We ran transition-state theory on rev-vdW-DF2//r2SCAN+rVV10 (no better than guessing on published processes) on the initial uptake of tricarbonyl(trimethylenemethane)ruthenium with no inhibitor on H/Ge(100)-(2×1) (1 H per dimer atom) vs a-SiO₂ (OH density 4.1 nm⁻²) (p_precursor = 10 Pa) (remark: this method missed its lab check on sticking probabilities; first steps on ideal surfaces, not a film's selectivity; one patch of a glass that a learned potential made; the limits are for a further step that takes 1 s or no time; the reference surface relaxed to a lower form; the slab has a lower form; this approach missed its lab check on selectivity) and found that its log10(uptake rate on H-terminated Ge / uptake rate on SiO₂) at 250 °C (lower bound) is -4.8, its log10(uptake rate on H-terminated Ge / uptake rate on SiO₂) at 350 °C (lower bound) is -3.8, its upper limit on the base-10 logarithm of the ratio of precursor uptake rates on hydrogen-passivated germanium versus SiO₂ at 250 °C is -2.4 and its upper limit on the base-10 logarithm of the ratio of precursor uptake rates on hydrogen-passivated germanium versus SiO₂ at 350 °C is 0.2.